WOSe3 (P2/c), (001) surface, another cut | r2SCAN+rVV10 | surface energy per unit area 0.37 J/m²
antimony in silver at 375°C | PBEsol barriers and modes in the five-frequency model | log10 of the solute diffusion coefficient in cm²/s -14.09
orthorhombic BeSiN2 (010) | r²SCAN | VBM depth below vacuum (semi-local functional) 7.04 eV | depth of the conduction band minimum below the vacuum level in semilocal DFT 1.25 eV
ReRh2Ir (No. 156) | r²SCAN | crystal density 17.20 g/cm³ | E_coh per atom 6.52 eV per atom | DOS at the Fermi level 0.986 per eV per atom
RbTlMg2F6 (No. 225) | r²SCAN | crystal density 5.57 g/cm³ | signed distance to the hull of all other phases (positive above) -1 meV per atom | E_coh per atom 4.46 eV per atom
DyMgCoNi3 (10-11) (No. 160) | RPBE | Ead of N using RPBE -0.68 eV
NaTaO2 (P63/mmc), interstitial H | r2SCAN, against HSE06's band edges | donor ionization energy 0.94 eV | Hi acceptor level above the VBM 1.42 eV | min(ET − EV, EC − ET) for the deepest defect level 0.94 eV
SnSe doped to 10^20.2 cm⁻³ with lithium, grown at 600 °C in 10^−2.5 bar of hydrogen with the anion chemical potential a fraction 1 of the way from the anion-poor to the anion-rich limit, and subsequently annealed at 275 °C | VASP (PBEsol with hybrid band edges) | log₁₀ of the hole density in cm⁻³ 20.19 | acceptor ionisation energy 0.00087 eV | log₁₀ solid solubility (cm⁻³) 20.03 | chemical potential excess over saturation 0.0695 eV
BaAuSb (10-12) (No. 194) | r2SCAN+rVV10 | workfunction 3.42 eV
cristobalite-type BPO4 (No. 82) | r²SCAN | heat of formation -2.48 eV per atom
KNaS (No. 62) | r2SCAN+rVV10 | heat of formation -1.31 eV per atom
La4Gd2O9 (No. 12), native oxygen interstitial (O_{i}) | r²SCAN | O–host binding energy for a single guest atom -0.08 eV | volume change on inserting one O atom 6.7 Å^3 | difference in total cell magnetic moment (with minus without one interstitial O atom) 0.00 Bohr magnetons
LuOI (No. 129) | HSE06 | calculated direct band gap 4.57 eV
NaMgCl3 (R-3) | HSE06 | calculated energy gap 6.81 eV
ThB2 (10-11) (No. 191) | GGA-PBE | surface energy per unit area 1.72 J/m²
ZnTe grown at 1000 °C (anion share 1) with N at a doping level of 10^19.5 cm⁻³ | VASP (PBEsol) | log₁₀ of the hole density in cm⁻³ 19.36 | base-10 logarithm of the compensating charge per cubic centimeter 19.28 | chemical potential excess over saturation 1.07 eV